DFT results

| Crystal | Space group | Theory | Result |
|---|---|---|---|
| CsTaWN4 | I-4 | r²SCAN+rVV10 | computed electronic band gap 1.78 eV |
| Ba3Ag2O4Br2 | I4/mmm | r²SCAN+rVV10 | mean atomic volume 20.2 Å³/atom |